First-principles data

aqueous Ge–Si hydrolysis (cluster: GeH(SiH3)(OH)-SiH3, model for: SiGe, reagent: H2O, assisting species: NH3) (with 3 extra explicit water molecules and 1 M etchant, via an associative route) was studied in r2SCAN-D4/SMD//B3LYP-D4 (remark: this method missed its lab check; the change with temperature is unreliable; ωB97M-V's barriers for Ge and SiGe are far above those from measured etch rates), where its log₁₀(k_TST/s⁻¹) per bond (80 °C, [etchant] = 1 M) equals -6.4. Within PBE0-D3(BJ)/SMD//B3LYP-D4, the cleavage of the Si–N bond in the silicon nitride model cluster SiH(OH)2-NHSiH3 by aqueous HF2⁻ in the presence of NH4⁺ (explicit solvation by 3 extra waters, 1 molar etchant in preassociated form, associative channel) (remark: this method missed its lab check; the change with temperature is unreliable; ωB97M-V's Si-N barriers are far below those from measured etch rates) is found to have a log10(k_Eyring/s⁻¹) per bond at 80 °C with 1 mol/L pre-associated etchant of 4.6.